Computed values

[a hydrogen-like model (on r2SCAN+rVV10's band mass)] pyrochlore Sm2Ge2O7, F_O defect (remark: a hydrogen-like estimate; 4f levels left out): HSE06 fluorine donor ionization energy = 0.01 eV, deepest defect energy level above the VBM or below the CBM, whichever is closer (DFT-HSE06) = 0.01 eV
[a hydrogen-like model (on r2SCAN's band mass)] Cd2SiO4 (space group #62), F_O defect (remark: a hydrogen-like estimate): HSE06 fluorine donor ionization energy = 0.06 eV, deepest defect energy level above the VBM or below the CBM, whichever is closer (DFT-HSE06) = 0.06 eV